Computed values

Calculations on the (001) face of cristobalite-type GeO2 (#92) (slab thickness = 5.5 Å) with DFT-PBEsol (remark: doubtful: it includes the strain energy of another functional's geometry) yield a surface energy of 1.55 J/m².
Calculations on the (110) face of IrCu (#123) (slab thickness = 11.3 Å) with DFT-PBE (remark: doubtful: it includes the strain energy of another functional's geometry) yield a surface energy of 2.12 J/m².
With vdW-DF-cx, we obtain for the (110) face of RuCoSi2 (#123) (slab thickness = 8.1 Å) (remark: doubtful: it includes the strain energy of another functional's geometry) a surface energy of 1.61 J/m².
Calculations on the (110) face of TiNbCN (#123) (slab thickness = 6.5 Å) with PET-MAD-S 1.6 (machine-learned potential) yield a surface energy of 1.39 J/m².
Calculations on the (111) face of face-centered cubic Au (slab thickness = 9.3 Å) with EAM (force field) yield a surface energy of 1.20 J/m². Experiment gives Au (fcc, Fm-3m) a mean surface energy of 1.4 J/m².
With PET-OMat-S (machine-learned potential), we obtain for the (111) surface of fluorite-type CoSi2 (Fm-3m) (18.6 Å film) a surface energy of 1.27 J/m².
With PET-OMat-S (machine-learned potential), we obtain for the (010) face of TiNbSi4 (#38) (slab thickness = 3.6 Å) a surface energy of 1.96 J/m².
Calculations on the (101) face of CoSn2 (#140) (slab thickness = 6.2 Å) with DFT-PBE yield a surface energy of 0.73 J/m².
Calculations on the (10-10) face of hcp Y (#194) (slab thickness = 18.7 Å) with DFT (r2SCAN) yield a surface energy of 1.02 J/m².
Calculations on the (110) face of zinc blende GaP (slab thickness = 13.5 Å) with DFT (r2SCAN) (remark: doubtful: it includes the strain energy of another functional's geometry) yield a surface energy of 0.91 J/m². Measurements on the (110) surface of GaP (F-43m) find a surface energy of 0.94 J/m² ((110) face, fracture energy, fracture experiments).
Calculations on the (0001) face of Ge (#194) (slab thickness = 17.4 Å) with DFT-PBEsol (remark: doubtful) yield a surface energy of 0.44 J/m². In experiments on Ge (Fd-3m), the surface energy is 1.06 J/m² ({111} implied).
With DFT-PBEsol, we obtain for the (11-20) face of wurtzite MgTe (#186) (slab thickness = 4.6 Å) a surface energy of 0.31 J/m².
Calculations on the (110) surface of rock-salt CsCl (Fm-3m) (14.6 Å film) with MS2 (remark: doubtful: it includes the strain energy of another functional's geometry) yield a surface energy of 0.20 J/m².
Calculations on the (100) surface of NaLiAsPN4 (I-4) (12.4 Å film) with DFT-PBE (remark: doubtful: it includes the strain energy of another functional's geometry) yield a surface energy of 1.55 J/m².
With PBE+D3(BJ), we obtain for the (010) face of Al6As5P (#8) (slab thickness = 12.1 Å) (remark: doubtful: it includes the strain energy of another functional's geometry) a surface energy of 0.98 J/m².
With PET-OMat-S (machine-learned potential), we obtain for the (110) face of W2CoNi (#47) (slab thickness = 6.5 Å) a surface energy of 2.53 J/m².
Calculations on the (010) face of ZrPtSi (#62) (slab thickness = 3.9 Å) with SevenNet-l3i5 (machine-learned potential) yield a surface energy of 1.77 J/m².
Calculations on the (0001) face of PtAu2Cu9 (#164) (slab thickness = 6.4 Å) with DFT-PBE (remark: doubtful: it includes the strain energy of another functional's geometry) yield a surface energy of 1.46 J/m².
Calculations on the (100) surface of D022 VNi3 (I4/mmm) (5.2 Å film) with MEAM (force field) yield a surface energy of 2.11 J/m².
Calculations on the (100) face of HfTiN (#65) (slab thickness = 10.4 Å) with PET-MAD-S 1.6 (machine-learned potential) yield a surface energy of 2.23 J/m².
Calculations on the (100) face of ZrTi5N6 (#12) (slab thickness = 12.8 Å) with r2SCAN+rVV10 yield a surface energy of 2.05 J/m².
With DFT (r2SCAN), we obtain for the (11-20) face of InAuPdSn (#156) (slab thickness = 6.3 Å) (remark: doubtful: it includes the strain energy of another functional's geometry) a surface energy of 0.87 J/m².
With MACE-MPA-0 (machine-learned potential), we obtain for the (010) face of CdHgZnTe3 (#8) (slab thickness = 9.2 Å) a surface energy of 0.13 J/m².
With PBE+D4, we obtain for the (010) face of Au2O3 (#43) (slab thickness = 12.8 Å) (remark: doubtful: it includes the strain energy of another functional's geometry) a surface energy of 1.41 J/m².
With rigid-ion Morse (force field), we obtain for the (11-20) face of MgZnO2 (#156) (slab thickness = 6.6 Å) a surface energy of 1.27 J/m².
With DFT-PBE, we obtain for the (11-20) surface of InGaNAs (P3m1) (5.3 Å film) (remark: doubtful: it includes the strain energy of another functional's geometry) a surface energy of -0.04 J/m².
With DFT (r2SCAN), we obtain for the (010) face of InGaN2 (#166) (slab thickness = 4.8 Å) a surface energy of 1.95 J/m².
With CHGNet 0.3.0+D3(BJ) (machine-learned potential), we obtain for the (100) surface of Sc2InN3 (C2/m) (4.8 Å film) a surface energy of 1.70 J/m².
Calculations on the (010) face of PbSi3CGe3 (#8) (slab thickness = 11.5 Å) with DFT-PBEsol yield a surface energy of 0.79 J/m².
Calculations on the (100) surface of GeSi2C2Sn (Imm2) (4.7 Å film) with DFT-PBEsol yield a surface energy of 1.76 J/m².
Calculations on the (100) face of TaMo (#65) (slab thickness = 11.2 Å) with SevenNet-0 (machine-learned potential) yield a surface energy of 2.78 J/m².
With optB86b-vdW, we obtain for the (001) surface of epsilon-FeSi (P213) (6.6 Å film) (remark: doubtful: it includes the strain energy of another functional's geometry) a surface energy of 2.75 J/m².